Simulation summary

Q: What does hybrid DFT (HSE06) give for Bi-doped monoclinic HfO$_2$ (P21/c) with Bi on 6.25% of cation sites and charge-compensating vacancies on 1.56% of O sites (zero pressure, one Hf$_{30}$Bi$_2$O$_{63}$ SQS)?
A: The mean static dielectric constant at fixed strain is 17.8, the lowest principal static dielectric constant at constant strain is 15.3, the median principal value of the static relative permittivity tensor, constant strain is 18.6 and the highest principal component of the static clamped-strain permittivity is 19.6.

Q: What does DFT-PBEsol give for Be-doped rutile TiO$_2$ (1 Be on Ti sites and 1 on interstitial sites per 8 f.u.) (configuration: lowest energy found, geometry: stress-free, space group: P1, axes: ideal rutile with a ≤ b, single domain, 0 K, fixed strain) (remark: the same calculation in r2SCAN+rVV10 missed its lab check; the rutile cell is partly reconstructed; a very soft mode makes the permittivity uncertain along one axis; the cell is polar, so this may be a frozen ferroelectric's response; undoped rutile TiO2 comes out much too soft)?
A: The mean static dielectric constant ε$_0$ is 161, the total (electronic + ionic) dielectric constant along a is 191, the total (electronic + ionic) dielectric constant along b is 227 and the total (ionic + electronic) dielectric constant in the c direction is 65.3.

Q: What does DFT (LDA) give for Ca-doped rutile TiO$_2$ with 1 Ca replacing Ti and 1 O vacancy per 8 formula units (most stable configuration found, fully relaxed cell, monoclinic Cm, parent rutile axes with a ≤ b, monodomain, constant strain, T = 0 K) (remark: the same calculation in r2SCAN+rVV10 missed its lab check; undoped rutile TiO2 comes out much too soft)?
A: The mean static dielectric constant ε$_0$ is 34.5, the total (electronic + ionic) dielectric constant along a is 34.7, the total (electronic + ionic) dielectric constant along b is 34.7 and the total (ionic + electronic) dielectric constant in the c direction is 34.3.

Q: What does r2SCAN+rVV10 with PBEsol's Born charges and ε∞ give for a (110) superlattice of rock-salt MgO and CaO (1 and 1 cation planes in turn, stress-free, space group P4/mmm, pseudocubic axes a ≤ b, single domain at 0 K and fixed strain) (remark: not checked against measurements; r2SCAN+rVV10 misses the rise in permittivity seen in real (Be,Mg)O films)?
A: The mean static dielectric constant ε$_0$ is 41.6, the zero-frequency relative permittivity along the layer normal is 36.8, the total (electronic + ionic) dielectric constant along a is 36.8, the total (electronic + ionic) dielectric constant along b is 36.8 and the total (ionic + electronic) dielectric constant in the c direction is 51.3.

Q: What does hybrid DFT (HSE06) give for Hf$_{0.5}$Zr$_{0.5}$O$_2$ in the tetragonal P42/nmc phase with 9.38% cerium substitution on the cation sublattice (zero pressure, one Zr$_{15}$Hf$_{14}$Ce$_3$O$_{64}$ SQS) (remark: the same calculation in r2SCAN+rVV10 missed its lab check; functionals disagree widely)?
A: The mean static dielectric constant at fixed strain is 59.3, the lowest principal static dielectric constant at constant strain is 20.0, the median principal value of the static relative permittivity tensor, constant strain is 74.3 and the highest principal component of the static clamped-strain permittivity is 83.7.

Task: estimate the r2SCAN+rVV10 result for polar orthorhombic (Pca21) ZrO2 with N on 1.56% of the anion sites and F on 1.56% of the anion sites (supercell of Zr$_{32}$O$_{62}$NF, σ$_{ij}$ = 0 for all components).
Answer: mean static dielectric constant at fixed strain 24.7, clamped static relative permittivity along a (long axis) 21.3, ε$_b$ at fixed strain (static) 26.3 and static dielectric constant along the polar c axis at fixed strain 26.6

Q: What does r2SCAN+rVV10 give for polar orthorhombic (Pca21) Hf0.5Zr0.5O2 with uncompensated vacancies on 1.56% of the O sites ((111) film at +2% biaxial strain, one quasi-random Hf16Zr16O63 cell) (remark: not checked against measurements)?
A: The mean static dielectric constant at fixed strain is 25.4, the out-of-plane static dielectric constant at fixed strain is 24.0, the mean optical dielectric constant is 5.08, the clamped static relative permittivity along a (long axis) is 21.5, the ε$_b$ at fixed strain (static) is 27.4 and the static dielectric constant along the polar c axis at fixed strain is 27.2.

Q: What does DFT (LDA) give for monoclinic ZrO$_2$ (P21/c) alloyed with Y and Ta at 3.12% and 3.12% of the metal sites, respectively (zero pressure, one Zr$_{30}$YTaO$_{64}$ SQS)?
A: The mean static dielectric constant at fixed strain is 19.6, the lowest principal static dielectric constant at constant strain is 16.0, the median principal value of the static relative permittivity tensor, constant strain is 20.5 and the highest principal component of the static clamped-strain permittivity is 22.5.

Task: estimate the r2SCAN+rVV10 result for Hf$_{0.5}$Zr$_{0.5}$O$_2$:Ge (6.25 cat%) in the monoclinic P21/c phase (polar-phase (001) in-plane lattice, ε$_∥$ = +1%, this phase in its lowest-energy epitaxial orientation, single quasirandom Hf$_{15}$Zr$_{15}$Ge$_2$O$_{64}$ supercell) (remark: not checked against measurements).
Answer: mean static dielectric constant at fixed strain 18.5, ε$_r$,⊥ (static, clamped), long axis and twofold axis in the film's plane 21.4, mean optical dielectric constant 4.69, lowest principal static dielectric constant at constant strain 15.5, median principal value of the static relative permittivity tensor, constant strain 18.5 and highest principal component of the static clamped-strain permittivity 21.4

Task: estimate the r2SCAN+rVV10 result for t-phase ZrO$_2$ (P42/nmc) with 3.12% Ca (cation-site basis) and 1.56% compensating O vacancies (O-site basis) (polar-phase (001) in-plane lattice, ε$_∥$ = -2%, this phase in its lowest-energy epitaxial orientation, single quasirandom Zr$_{31}$CaO$_{63}$ supercell) (remark: this method missed its lab check).
Answer: mean static dielectric constant at fixed strain 37.1, out-of-plane static permittivity at fixed strain, fourfold axis in plane 49.5, lowest principal static dielectric constant at constant strain 19.6, median principal value of the static relative permittivity tensor, constant strain 41.8 and highest principal component of the static clamped-strain permittivity 50.0

Task: estimate the DFT (LDA) result for t-phase ZrO$_2$ (P42/nmc) doped with 6.25% Ta (cation-site basis) and 3.12% N (anion-site basis) (zero pressure, one Zr$_{30}$Ta$_2$O$_{62}$N$_2$ SQS) (remark: the same calculation in r2SCAN+rVV10 missed its lab check).
Answer: mean static dielectric constant at fixed strain 44.5, lowest principal static dielectric constant at constant strain 21.3, median principal value of the static relative permittivity tensor, constant strain 53.3 and highest principal component of the static clamped-strain permittivity 58.9

Task: estimate the DFT (LDA) result for perovskite-phase KNbO$_3$ ((001) film at +2% biaxial strain, space group Amm2, pseudocubic axes a ≤ b, single domain at 0 K and fixed strain) (remark: the same calculation in r2SCAN+rVV10 missed its lab check; the cell is polar, so this may be a frozen ferroelectric's response).
Answer: mean static dielectric constant ε$_0$ 43.5, zero-frequency dielectric constant for E ⊥ film plane 78.3, total (electronic + ionic) dielectric constant along a 26.0, total (electronic + ionic) dielectric constant along b 26.1 and total (ionic + electronic) dielectric constant in the c direction 78.3

Task: estimate the DFT-PBEsol result for Ge/Ti co-doped tetragonal ZrO$_2$ (P42/nmc) with 3.12% Ge and 3.12% Ti on the cation sites (zero pressure, one Zr$_{30}$GeTiO$_{64}$ SQS) (remark: the same calculation in r2SCAN+rVV10 missed its lab check; the cell is held, and may deform if free).
Answer: mean static dielectric constant at fixed strain 48.2, lowest principal static dielectric constant at constant strain 20.7, median principal value of the static relative permittivity tensor, constant strain 60.5 and highest principal component of the static clamped-strain permittivity 63.6

Q: What does DFT-PBEsol give for the 4-formula-unit SrTiO$_3$ perovskite supercell with 1 Zr substituted for Ti (coherent (001) film on SrRuO$_3$, SG P1, axes a$_{pc}$ ≤ b$_{pc}$, monodomain, 0 K, const. strain) (remark: the same calculation in r2SCAN+rVV10 missed its lab check; functionals give different space groups; for one orientation of the dopants; the cell is polar, so this may be a frozen ferroelectric's response; omits the quantum motion that keeps real SrTiO3 non-polar)?
A: The mean static dielectric constant ε$_0$ is 313, the zero-frequency dielectric constant for E ⊥ film plane is 45.1, the total (electronic + ionic) dielectric constant along a is 435, the total (electronic + ionic) dielectric constant along b is 460 and the total (ionic + electronic) dielectric constant in the c direction is 45.1.

Q: What does DFT (LDA) give for t-phase Hf$_{0.5}$Zr$_{0.5}$O$_2$ (P42/nmc) with 6.25% Y (cation-site basis) and 1.56% compensating O vacancies (O-site basis) (polar-phase (111) in-plane lattice, ε$_∥$ = -3%, this phase in its lowest-energy epitaxial orientation, single quasirandom Hf$_{15}$Zr$_{15}$Y$_2$O$_{63}$ supercell) (remark: the same calculation in r2SCAN+rVV10 missed its lab check; the tetragonal cell is distorted, and is tetragonal only on average)?
A: The mean static dielectric constant at fixed strain is 29.6, the static relative permittivity perpendicular to the film plane, strain held fixed, 4-fold axis inclined about 55° to the normal is 31.8, the lowest principal static dielectric constant at constant strain is 19.7, the median principal value of the static relative permittivity tensor, constant strain is 32.4 and the highest principal component of the static clamped-strain permittivity is 36.6.

Task: estimate the DFT (LDA) result for Hf$_{0.5}$Zr$_{0.5}$O$_2$ in space group Pca2₁ (No. 29) (film orientation (111), +2% biaxial strain, Hf$_{16}$Zr$_{16}$O$_{64}$ simulation cell, one quasi-random structure) (remark: not checked against measurements).
Answer: mean static dielectric constant at fixed strain 24.9, out-of-plane static dielectric constant at fixed strain 23.6, mean optical dielectric constant 5.32, clamped static relative permittivity along a (long axis) 21.4, ε$_b$ at fixed strain (static) 27.6 and static dielectric constant along the polar c axis at fixed strain 25.8

Task: estimate the r2SCAN+rVV10 result for polar orthorhombic (Pca21) ZrO$_2$ with Ta on 3.12% of the cation sites and N on 1.56% of the anion sites (zero pressure, one Zr$_{31}$TaO$_{63}$N SQS).
Answer: mean static dielectric constant at fixed strain 25.4, clamped static relative permittivity along a (long axis) 21.5, ε$_b$ at fixed strain (static) 27.2 and static dielectric constant along the polar c axis at fixed strain 27.4

Task: estimate the r2SCAN+rVV10 result for monoclinic (P21/c) Hf0.5Zr0.5O2 with Ga on 6.25% of the cation sites and compensating vacancies on 1.56% of the O sites (clamped to the polar phase's (111) plane at -1% biaxial strain, in its own lowest orientation, one quasi-random Hf15Zr15Ga2O63 cell) (remark: not checked against measurements; the monoclinic phase is strongly distorted).
Answer: mean static dielectric constant at fixed strain 26.2, ε$_r$,⊥ (static, clamped), long axis ~55° and twofold axis ~55° to the film's normal, normal within its acute angle 25.3, mean optical dielectric constant 4.68, lowest principal static dielectric constant at constant strain 16.9, median principal value of the static relative permittivity tensor, constant strain 25.4 and highest principal component of the static clamped-strain permittivity 36.4

Q: What does r2SCAN+rVV10 give for tetragonal (P42/nmc) Hf0.5Zr0.5O2 with Lu on 6.25% of the cation sites and compensating vacancies on 1.56% of the O sites (stress-free, one quasi-random Hf15Zr15Lu2O63 cell) (remark: this method missed its lab check)?
A: The mean static dielectric constant at fixed strain is 46.7, the lowest principal static dielectric constant at constant strain is 20.0, the median principal value of the static relative permittivity tensor, constant strain is 54.7 and the highest principal component of the static clamped-strain permittivity is 65.3.

Q: What does DFT (LDA) give for rutile TiO$_2$ with 2 Y_Ti and 2 H_i per 8-f.u. cell (lowest arrangement found, stress-free, space group Ima2, the ideal rutile cell's axes a ≤ b, single domain at 0 K and fixed strain) (remark: the same calculation in r2SCAN+rVV10 missed its lab check; undoped rutile TiO2 comes out much too soft)?
A: The mean static dielectric constant ε$_0$ is 43.7, the total (electronic + ionic) dielectric constant along a is 38.9, the total (electronic + ionic) dielectric constant along b is 38.9 and the total (ionic + electronic) dielectric constant in the c direction is 53.2.

Task: estimate the DFT-PBEsol result for monoclinic (P21/c) Hf0.5Zr0.5O2 with Mg on 6.25% of the cation sites and compensating vacancies on 3.12% of the O sites (clamped to the polar phase's (001) plane at +2% biaxial strain, in its own lowest orientation, one quasi-random Hf15Zr15Mg2O62 cell) (remark: not checked against measurements).
Answer: mean static dielectric constant at fixed strain 18.6, ε$_r$,⊥ (static, clamped), long axis and twofold axis in the film's plane 20.3, mean optical dielectric constant 4.96, lowest principal static dielectric constant at constant strain 16.2, median principal value of the static relative permittivity tensor, constant strain 19.1 and highest principal component of the static clamped-strain permittivity 20.3

Task: estimate the r2SCAN+rVV10 with PBEsol's Born charges and ε∞ result for Ga-doped rutile TiO$_2$ with 2 Ga replacing Ti and 1 O vacancy per 8 formula units (lowest-energy configuration found, (001) film under -2% biaxial strain, space group Cm, ideal rutile axes with a ≤ b, single domain at 0 K and constant strain) (remark: this method missed its lab check; functionals disagree on whether it's polar; undoped rutile TiO2 comes out much too soft).
Answer: mean static dielectric constant ε$_0$ 108, zero-frequency dielectric constant for E ⊥ film plane 54.5, total (electronic + ionic) dielectric constant along a 135, total (electronic + ionic) dielectric constant along b 135 and total (ionic + electronic) dielectric constant in the c direction 54.5

Q: What does DFT (r2SCAN) give for Al-doped monoclinic HfO$_2$ (P21/c) with Al on 12.5% of cation sites and charge-compensating vacancies on 3.12% of O sites (polar-phase (111) in-plane lattice, ε$_∥$ = 0%, this phase in its lowest-energy epitaxial orientation, single quasirandom Hf$_{28}$Al$_4$O$_{62}$ supercell) (remark: not checked against measurements)?
A: The mean static dielectric constant at fixed strain is 21.8, the ε$_r$,⊥ (static, clamped), long axis ~55° and twofold axis ~55° to the film's normal, normal within its acute angle is 18.0, the mean optical dielectric constant is 4.32, the lowest principal static dielectric constant at constant strain is 15.2, the median principal value of the static relative permittivity tensor, constant strain is 19.9 and the highest principal component of the static clamped-strain permittivity is 30.3.

Task: estimate the hybrid DFT (HSE06) result for Y-doped monoclinic HfO$_2$ (P21/c) with 6.25% of cation sites doped, charge-compensating O vacancies on 1.56% of O sites and uncompensated O vacancies on a further 3.12% (zero pressure, one Hf$_{30}$Y$_2$O$_{61}$ SQS) (remark: not checked against measurements).
Answer: mean static dielectric constant at fixed strain 17.1, mean optical dielectric constant 4.55, lowest principal static dielectric constant at constant strain 14.7, median principal value of the static relative permittivity tensor, constant strain 17.6 and highest principal component of the static clamped-strain permittivity 19.0